DFT results

With harmonic transition-state theory on RPBE//rev-vdW-DF2, we obtain for the elementary step Si₂H₆* → 2SiH₃* on the Mo(111) surface (remark: it probably has a faster way to split) a base-10 logarithm of the forward reaction rate constant in s⁻¹ at 200 °C of 12.3, a base-10 logarithm of the forward reaction rate constant in s⁻¹ at 300 °C of 12.3, a base-10 logarithm of the forward reaction rate constant in s⁻¹ at 400 °C of 12.4, a lg(k_rev/s⁻¹) at 300 °C, site-normalised, unit coverages of -14.3 and a common logarithm of the reaction probability per molecule striking the surface from the gas at 300 °C of 0.0.
With RPBE, we obtain for S-for-Sc substitution at the coincidence-site-lattice interface of Al₃Sc(111) with O-terminated α-quartz SiO₂(0001) (solute coverage 1 atom per 0.87 nm², 3:4 coincidence cell, 30° rotation, SiO₂ strained 1.7% and 1.7%) (remark: not checked against measurements; an idealized interface, with no sites tried inside the SiO2; the partner has distorted; a lower structure may exist; the solute relaxes over 1 Å off that site) a lowest segregation energy, referenced to a substitutional site in bulk Al₃Sc (negative values favour segregation) of -2.96 eV.
Calculations on an Al atom (in C6H20AlN3; bonded to 3 N, and to O of the surface) of reacted Al(NMe2)3 (turned into C6H20AlN3 (with H2 from the slab, on O)) on amorphous SiO2 with 4.1 OH per nm² (coverage 0.69 per nm²) with PBEsol ΔSCF on r²SCAN+rVV10 geometries (remark: its lab check passed, but had no case like this; one small patch, and a learned potential made the glass; the surface is metastable, as it has a lower form; its calibration, in a metal, may not carry over; other products may be lower) yield an Al 2p3/2 core-electron binding energy (CEBE) from the adsorbate-free substrate's vacuum level on a scale anchored to one measured line of 79.70 eV.
Calculations on C substituting for Si at the (101) twin boundary in C54 TiSi2 (most stable site, one solute atom per 0.80 nm², with a the shortest axis and c the longest) with r2SCAN meta-GGA yield a shortest C–Si interatomic distance involving the solute of 1.86 angstrom, a shortest C–Ti interatomic distance involving the solute of 2.04 angstrom, a Bader charge of the carbon solute of -2.30 e and a carbon solute atomic volume from Voronoi analysis of 11.4 Å^3.